First-principles data

- ordered In$_{0.5}$Al$_{0.5}$P (space group Cm): PET-OMAD-S (machine-learned potential) average volume per atom 22.8 Å³ per atom
- corundum-type In2O3 (space group R-3c): DFT-PBE m$_e$* 0.14 m0 [measured: In2O3 (Ia-3): electron mass = 0.3 m_e (density-of-states)]
- ordered Zr$_{0.5}$Ti$_{0.5}$Si$_2$ (space group F222): DFT-PBE electronic DOS in a window of about ±0.2 eV centered on the Fermi energy 0.358 states/eV per atom
- ordered Si$_{0.5}$Ge$_{0.5}$ (space group R-3m), neutral Si antisite on the Ge site (Si$_{Ge}$), 64-atom supercell, Si-rich conditions: DFT-PBE (remark: doubtful: it includes the strain energy of another functional's geometry) defect formation enthalpy ΔH$_f$ -0.01 eV
- β-Y2Si2O7 (space group C2/m), neutral Si vacancy, 33-atom cell: PW91 total spin moment m$_s$ of the cell 4 μ_B, largest local magnetic moment (spin contribution) 0.942 μ_B
- Se (space group Pbam): WC electronic DOS in a window of about ±0.4 eV centered on the Fermi energy 0.499 states/eV per atom
- Ag$_2$Ta$_2$S$_3$Te$_3$ (space group Amm2), Pb substitutional on Ag (Pb$_{Ag}$), on 1 of 6 sublattice sites: DFT-PBE substitution energy 0.51 eV
- SrSi$_2$ (space group R-3m), (11-20) surface, 9.7 Å thick film: PET-MAD-S 1.6 (machine-learned potential) specific surface energy 0.99 J m⁻²
- TaPbS$_2$ (space group P6$_3$/mmc): DFT-PBE (remark: doubtful) electronic DOS in a window of about ±0.2 eV centered on the Fermi energy 0.336 states/eV per atom
- t-HfO$_2$, (100) surface, 9.0 Å thick film: DFT-PBE VBM depth below vacuum 5.02 eV
- InAlCTe (space group R3m), (11-20) surface, 3.9 Å thick film: DFT (LDA) (remark: doubtful: it includes the strain energy of another functional's geometry) specific surface energy 0.76 J m⁻²
- ordered In$_{0.8}$Ga$_{0.2}$Bi (space group I-4m2), (100) surface, 4.8 Å thick film: DFT-PBE specific surface energy 0.22 J m⁻²